DFT results

ScHfNO2 in I212121 | MACE-MPA-0 (machine-learned potential) (remark: without LO-TO splitting) | highest optical phonon frequency at Γ 814 cm⁻¹
CaCd2ZnSe4 in R3m | r2SCAN+rVV10 (remark: doubtful: it includes the strain energy of another functional's geometry) | formation energy per atom -1.00 eV per atom
HfZnN2 in P3m1, at 15 GPa | GW (G0W0@r2SCAN) | calculated band gap 3.33 eV
Mg2Cd3S3Te2 in R3m, +1.6% uniaxial strain along [11-20] | HSE06 | average transverse strain -0.530 %
ordered ZnS0.5Se0.25Te0.25 in R3m | MACE-MPA-0 (machine-learned potential) | lowest zone-centre optic mode frequency (negative when imaginary) -65.18 cm⁻¹
GaZr2N in Cm | r²SCAN | DOS within ~0.4 eV of E_F 0.366 states/eV per atom | Γ-point frequency of the computational cell's topmost phonon branch 519.1 cm⁻¹
Ir2RhNi in I-4m2 | PBEsol | average volume per atom 13.1 Å^3/atom
Mg2LaBiO6 in R-3 | AM05 (remark: without LO-TO splitting) | highest optical phonon frequency at Γ 582 cm⁻¹
TiAsPS6 in R3 | r2SCAN+D3(BJ) | average volume per atom 22.7 Å^3/atom
AlAu2 in Cmc21 | HISS | average volume per atom 17.0 Å^3/atom
NbSn2PtTe8 in P2/m | r2SCAN+D3(BJ) | mass density 7.166 g/cm³ | mean NN distance 2.776 Å | lattice parameter along the a axis 6.115 Å | lattice parameter b 8.079 Å | unit-cell edge length c 7.253 Å | conventional-cell β 90.40 °
InGa2Al in P4/mmm | HSE06 (remark: doubtful: it relaxed to a cell whose proportions differ from the given one's by over 8%) | calculated band gap 0.00 eV